Computed values

Calculations on Nb₁₄WMn in #123 with r²SCAN yield a partial DOS of Nb 4d states at EF per eV and Nb atom of 0.90, a partial DOS of W 5d states at EF per eV and W atom of 0.65 and a partial DOS of Mn 3d states at EF per eV and Mn atom of 0.94.

With r²SCAN, we obtain for HfNiRuZn in #47 a partial DOS of Hf 5d states at EF per eV and Hf atom of 0.20, a partial DOS of Ni 3d states at EF per eV and Ni atom of 0.12, a partial DOS of Ru 4d states at EF per eV and Ru atom of 0.12 and a partial DOS of Zn 3d states at EF per eV and Zn atom of 0.009.

With r²SCAN+rVV10, we obtain for Y₄AgTeSe₂ in #10 a partial DOS of Ag 4d states at EF per eV and Ag atom of 0.040, a partial DOS of Y 4d states at EF per eV and Y atom of 0.87, a partial DOS of Te 5s states at EF per eV and Te atom of 0.006, a partial DOS of Te 5p states at EF per eV and Te atom of 0.097 and a partial DOS of Se 4p states at EF per eV and Se atom of 0.092.

With r²SCAN, we obtain for LaY2PdPt2Sn3 in Amm2 a partial DOS of Sn 5p states at EF per eV and Sn atom of 0.20.

With r²SCAN+rVV10, we obtain for Ba₄Pd in #10 a partial DOS of Ba 5d states at EF per eV and Ba atom of 0.48 and a partial DOS of Pd 4d states at EF per eV and Pd atom of 0.032.

Calculations on Fe₄Sb₃ in #12 with r²SCAN yield a partial DOS of Fe 3d states at EF per eV and Fe atom of 0.48, a partial DOS of Sb 5s states at EF per eV and Sb atom of 0.035 and a partial DOS of Sb 5p states at EF per eV and Sb atom of 0.30.

With r²SCAN, we obtain for Nb₄AuC₂O in #187 a partial DOS of Nb 4d states at EF per eV and Nb atom of 0.59, a partial DOS of Au 5d states at EF per eV and Au atom of 0.15, a partial DOS of C 2p states at EF per eV and C atom of 0.070 and a partial DOS of O 2p states at EF per eV and O atom of 0.098.

Calculations on LaHg₂ in #191 with r²SCAN yield a partial DOS of La 5d states at EF per eV and La atom of 1.14, a partial DOS of La 4f states at EF per eV and La atom of 0.16 and a partial DOS of Hg 5d states at EF per eV and Hg atom of 0.020.

Calculations on Y₂Mg₃Ag₉ in #21 with r²SCAN yield a partial DOS of Y 4d states at EF per eV and Y atom of 1.29 and a partial DOS of Ag 4d states at EF per eV and Ag atom of 0.041.

With r²SCAN, we obtain for Ca₂CuRhO₆ in #14 a partial DOS of Ca 3d states at EF per eV and Ca atom of 0.019, a partial DOS of Cu 3d states at EF per eV and Cu atom of 0.23, a partial DOS of Rh 4d states at EF per eV and Rh atom of 0.63 and a partial DOS of O 2p states at EF per eV and O atom of 0.15.

Calculations on RhGaGe in #46 with r²SCAN yield a partial DOS of Rh 4d states at EF per eV and Rh atom of 0.40, a partial DOS of Ga 4s states at EF per eV and Ga atom of 0.073, a partial DOS of Ga 4p states at EF per eV and Ga atom of 0.26, a partial DOS of Ge 4s states at EF per eV and Ge atom of 0.060 and a partial DOS of Ge 4p states at EF per eV and Ge atom of 0.38.

With r²SCAN, we obtain for α-Ce a partial DOS of Ce 5d states at EF per eV and Ce atom of 0.40 and a partial DOS of Ce 4f states at EF per eV and Ce atom of 1.01.

With r²SCAN, we obtain for RuSi in #12 a partial DOS of Ru 4d states at EF per eV and Ru atom of 0.67 and a partial DOS of Si 3p states at EF per eV and Si atom of 0.13.

Calculations on YbRe2 in P63/mmc with r²SCAN yield a partial DOS of Yb 5d states at EF per eV and Yb atom of 0.37, a partial DOS of Yb 4f states at EF per eV and Yb atom of 1.95 and a partial DOS of Re 5d states at EF per eV and Re atom of 0.49.

Calculations on Li₃Cd₂RhO₆ in #12 with r²SCAN yield a partial DOS of Cd 4d states at EF per eV and Cd atom of 0.019, a partial DOS of Rh 4d states at EF per eV and Rh atom of 1.23 and a partial DOS of O 2p states at EF per eV and O atom of 0.19.

With r²SCAN, we obtain for La₂TiIr₄Ge₃ in #115 a partial DOS of La 5d states at EF per eV and La atom of 0.59, a partial DOS of La 4f states at EF per eV and La atom of 0.086, a partial DOS of Ti 3d states at EF per eV and Ti atom of 1.03, a partial DOS of Ir 5d states at EF per eV and Ir atom of 0.29, a partial DOS of Ge 4s states at EF per eV and Ge atom of 0.031 and a partial DOS of Ge 4p states at EF per eV and Ge atom of 0.31.

Calculations on VCrPt₆ in #187 with r²SCAN yield a partial DOS of V 3d states at EF per eV and V atom of 1.68, a partial DOS of Cr 3d states at EF per eV and Cr atom of 1.57 and a partial DOS of Pt 5d states at EF per eV and Pt atom of 1.08.

Calculations on VFeGe in #12 with r²SCAN yield a partial DOS of V 3d states at EF per eV and V atom of 0.91, a partial DOS of Fe 3d states at EF per eV and Fe atom of 0.68, a partial DOS of Ge 4s states at EF per eV and Ge atom of 0.015 and a partial DOS of Ge 4p states at EF per eV and Ge atom of 0.12.

Calculations on Hf2In3 in Fdd2 with r²SCAN yield a partial DOS of Hf 5d states at EF per eV and Hf atom of 0.75, a partial DOS of In 5s states at EF per eV and In atom of 0.017 and a partial DOS of In 5p states at EF per eV and In atom of 0.13.

Calculations on La₂Sc₂Sn₂O in #139 with r²SCAN yield a partial DOS of La 5d states at EF per eV and La atom of 0.36, a partial DOS of La 4f states at EF per eV and La atom of 0.063, a partial DOS of Sc 3d states at EF per eV and Sc atom of 0.50, a partial DOS of Sn 5s states at EF per eV and Sn atom of 0.004, a partial DOS of Sn 5p states at EF per eV and Sn atom of 0.14 and a partial DOS of O 2p states at EF per eV and O atom of 0.032.

With r²SCAN, we obtain for Ti₂PdAu in #123 a partial DOS of Ti 3d states at EF per eV and Ti atom of 1.05, a partial DOS of Pd 4d states at EF per eV and Pd atom of 0.37 and a partial DOS of Au 5d states at EF per eV and Au atom of 0.18.

With r²SCAN, we obtain for tulameenite (FePt₂Cu) a partial DOS of Fe 3d states at EF per eV and Fe atom of 0.86, a partial DOS of Pt 5d states at EF per eV and Pt atom of 0.30 and a partial DOS of Cu 3d states at EF per eV and Cu atom of 0.18.

With r²SCAN, we obtain for Ba₃Mg₂Ag₄Zn₂ in #164 a partial DOS of Ba 5d states at EF per eV and Ba atom of 1.00, a partial DOS of Ag 4d states at EF per eV and Ag atom of 0.028 and a partial DOS of Zn 3d states at EF per eV and Zn atom of 0.004.

Calculations on Sr8P2N3 in C2/m with r²SCAN+rVV10 yield a partial DOS of Sr 4d states at EF per eV and Sr atom of 0.080, a partial DOS of P 3p states at EF per eV and P atom of 0.11 and a partial DOS of N 2p states at EF per eV and N atom of 0.024.